compound, symmetry, case, functional, volume per atom [Å³/atom]
BaCdBiF, "P4/nmm, No. 129", -, SevenNet-l3i5 (machine-learned potential), 27.8
TiTa2Mo, "Fm-3m, No. 225", -, PBEsol, 16.6
Ag2HgSnSe3Te, "Cm, No. 8", -, N12, 29.3
YSc2Al2N5, "C2/m, No. 12", +1% biaxial strain in the (001) plane, PET-OMat-S (machine-learned potential), 11.2
Si3Nb2C2N3, "R3m, No. 160", at 16 GPa, r2SCAN, 8.6
In2Al2Ga2Te5Se, "Cm, No. 8", +4.5% uniaxial strain along [010], rev-vdW-DF2, 32.1
Zr2TiSi2, "P4/mbm, No. 127", -, PET-OMAD-S (machine-learned potential), 17.2
Fe2Co2Ni, "R3m, No. 160", -, PBEsol, 10.7
BaSr2O3, "C2/c, No. 15", -, rigid-ion Morse (force field), 18.3
YCu7O12, Im-3, -, SG4, 9.4
ZnInPO, "Pmc21, No. 26", -0.75% uniaxial strain along [100], r2SCAN, 17.7
CuSnSb2, "I-42d, No. 122", -, WC, 29.7